First-principles data

CH₂NH₂(a) → CHNH₂(a) + H(a) on the Ru(101̄5) facet
functional: rev-vdW-DF2
remark: this method missed its lab check
energy barrier for the surface reaction from the adsorbed initial state: 0.64 eV

decomposition of adsorbed Mo(CH₃)Cl₃ to adsorbed MoCl₃ and adsorbed CH₃ on the Mo(111) surface
functional: RPBE//rev-vdW-DF2
remark: only an estimate, as no saddle converged; further bonds break past the saddle; the top lies below the separated reactants or products
energy barrier for the surface reaction from the adsorbed initial state: -0.03 eV